DFT results

revPBE+D3(BJ) gives Sn₄S₃SeTe₄ in P3m1, No. 156 (+3.6% shear, axes [112̄0] and [11̄00]) (remark: doubtful: the average over energy may be far from the value at the Fermi level itself, and can even change the other way) a density of electronic states g(E) within roughly 0.4 eV on either side of the Fermi level of 0.395 states/eV per atom. DFT (r2SCAN) gives TaSn₂ReS₈ in P2/m, No. 10 a density of electronic states g(E) within roughly 0.4 eV on either side of the Fermi level of 0.484 states/eV per atom. rSCAN gives TaNbSe₅ in P2/m, No. 10 a density of electronic states g(E) within roughly 0.4 eV on either side of the Fermi level of 0.566 states/eV per atom. DFT (r2SCAN) predicts that LaThW₂B₈ in Amm2, No. 38 ((001) in-plane biaxial strain of +0.75%) has a density of electronic states g(E) within roughly 0.4 eV on either side of the Fermi level of 0.243 states/eV per atom, a strain energy Es of 2.003 meV atom⁻¹ and an avg. in-plane stress (+ = tension) of 3.560 GPa. DFT (r2SCAN) predicts that W3MoSe3Te5 in Pm (-0.8% uniaxial strain along [010]) has a density of electronic states g(E) within roughly 0.4 eV on either side of the Fermi level of 0.224 states/eV per atom. DFT (PBE) gives CuCdZn₄O₆ in Cm, No. 8 a density of electronic states g(E) within roughly 0.4 eV on either side of the Fermi level of 0.252 states/eV per atom, a spin polarization P close to the Fermi level of -65.47 % and a maximum spin magnetic moment on a single atom of 0.576 μB. rev-vdW-DF2 gives Hf5Pt3Si8 in Pm a density of electronic states g(E) within roughly 0.4 eV on either side of the Fermi level of 0.360 states/eV per atom. DFT (LDA) gives In₂AlP₃ in P3̄m1, No. 164 (P3̄m1-type order, 33% pairs of dissimilar atoms) a density of electronic states g(E) within roughly 0.4 eV on either side of the Fermi level of 0.426 states/eV per atom. vdW-DF-cx predicts that ZrTi₂N₃ in P3̄m1, No. 164 (P3m1-type order, 33% pairs of dissimilar atoms) has a density of electronic states g(E) within roughly 0.4 eV on either side of the Fermi level of 0.373 states/eV per atom and an energy per atom referenced to the P3̄m1-ordered phase with 33% unlike pairs of 0.002 meV atom⁻¹. DFT (PBEsol) predicts that Zr₂CuSe₄ in Fd3̄m, No. 227 (+1% biaxial (110) strain at constant perpendicular cell length) has a density of electronic states g(E) within roughly 0.4 eV on either side of the Fermi level of 0.384 states/eV per atom, a strain energy Es of 2.390 meV atom⁻¹ and an avg. in-plane stress (+ = tension) of 1.748 GPa. r2SCAN+rVV10 predicts that Be₁₂Ta in I4/mmm, No. 139 has a density of electronic states g(E) within roughly 0.4 eV on either side of the Fermi level of 0.180 states/eV per atom. DFT (r2SCAN) gives IrNi₃Si₄ in Cc, No. 9 (under uniaxial strain of +1.6% in the [001] direction) a density of electronic states g(E) within roughly 0.4 eV on either side of the Fermi level of 0.258 states/eV per atom, a strain energy Es of 2.763 meV atom⁻¹ and an applied uniaxial stress (σ > 0 for tension) of 3.971 GPa. DFT (LDA) gives Ti₂NbVS₈ in Pmmm, No. 47 a density of electronic states g(E) within roughly 0.4 eV on either side of the Fermi level of 0.509 states/eV per atom and a maximum spin magnetic moment on a single atom of 0.000 μB. DFT (PBEsol) gives Fe₃Co₂Cu₇ in P4̄m2, No. 115 (at 8 GPa) a density of electronic states g(E) within roughly 0.4 eV on either side of the Fermi level of 0.868 states/eV per atom, a spin polarization P close to the Fermi level of -61.34 % and a maximum spin magnetic moment on a single atom of 2.536 μB. SCAN gives TiRuIr2O8 in Cmm2 (-1.6% uniaxial strain along [010]) a density of electronic states g(E) within roughly 0.4 eV on either side of the Fermi level of 0.446 states/eV per atom. MS2 gives Hf₃CN₂ in P3̄m1, No. 164 a density of electronic states g(E) within roughly 0.4 eV on either side of the Fermi level of 0.241 states/eV per atom.